Simulation summary

Formula	Space group	Functional	Result
GaNiRh$_2$	Fm-3m, no. 225	r²SCAN	spontaneous magnetization 0.47 T; Fermi-level spin polarization -82 %
Rh$_2$CoLa$_8$	C2/m, no. 12	r²SCAN	spontaneous magnetization 0.020 T; Fermi-level spin polarization -16 %
RhNi$_8$V$_2$	C2/m, no. 12	r²SCAN	spontaneous magnetization 0.26 T; Fermi-level spin polarization -30 %
CrMo$_5$Si$_2$	P-4m2, no. 115	r²SCAN	spontaneous magnetization 0.073 T; Fermi-level spin polarization 6 %
PtCa$_6$As$_2$	P-62m, no. 189	r²SCAN+rVV10	spontaneous magnetization 0.034 T; Fermi-level spin polarization -62 %
InNiPt$_2$	P4/mmm, no. 123	r²SCAN	spontaneous magnetization 0.16 T; Fermi-level spin polarization -54 %
PtCrV$_2$N	P4/mmm, no. 123	r²SCAN	spontaneous magnetization 0.003 T; Fermi-level spin polarization -38 %
Ti$_4$Ce$_3$LaO$_{12}$	Pm, no. 6	r²SCAN+U	spontaneous magnetization 0.33 T
Ni$_2$Fe$_3$SbP$_6$O$_{24}$	R3, no. 146	r²SCAN+U	spontaneous magnetization 0.027 T
NpCuAgCl$_6$	P-31c, no. 163	r²SCAN+U+rVV10	spontaneous magnetization 0.16 T
MnSc$_2$Si	Amm2, no. 38	r²SCAN	spontaneous magnetization 0.41 T; Fermi-level spin polarization -43 %
C$_{10}$H$_{32}$CoN$_6$O$_{16}$S$_2$	P-1, no. 2	r²SCAN+U+rVV10	spontaneous magnetization 0.060 T